DFT results

## amorphous InGaZnO4 with a low mass density of 5.53 g cm⁻³, Ga atom (bonded to 4 O; 3.52 Å from the defect) at an O vacancy holding one H (charge +1; as H on metal; the missing O was bonded to 3 In and 1 Ga; nearest metals Ga at 1.9 Å, In at 2.5 Å, In at 2.5 Å, In at 2.6 Å and Ga at 3.3 Å)
HSE06 on r²SCAN geometries results
remark: such values missed their lab check; a learned potential made the glass
gallium-71 quadrupolar coupling C_Q: -19.1 MHz